First-principles data

- CaGaScZn in F-43m, #216: DFT-HSE06 (remark: doubtful: it includes the strain energy of another functional's geometry) formation energy -0.4 eV/atom
- AsClSr2 in R-3m, #166: vdW-DF2 formation energy -1.9 eV/atom
- AgLaSe2 in P2/m, #10: LAK (remark: doubtful: it includes the strain energy of another functional's geometry) formation energy -1.5 eV/atom
- Au3Zn in P63/mmc, #194: r2SCAN+rVV10 formation energy -0.1 eV/atom
- CoGa2Ru in P4/mmm, #123: DFT-r2SCAN formation energy -0.3 eV/atom
- AsLiO5Zr in C2/c, #15: DFT-HSE06 formation energy -2.4 eV/atom
- LaNiPdZn in R3m, #160: DFT (LDA) formation energy -0.5 eV/atom
- InPtZnZr in F-43m, #216: DFT-PBEsol formation energy -0.6 eV/atom
- ordered Zr0.5Ti0.5VO4 in P1, #1: DFT-r2SCAN formation energy -3.0 eV/atom
- AlB3N3As in R3m: AM05 formation energy -0.5 eV/atom
- CClO2Sn in C2/m, #12: DFT (LDA) (remark: doubtful: it includes the strain energy of another functional's geometry) formation energy -1.3 eV/atom
- IrMnTe4 in P2/m, #10: DFT-HSE06 (remark: doubtful: it includes the strain energy of another functional's geometry) formation energy -0.3 eV/atom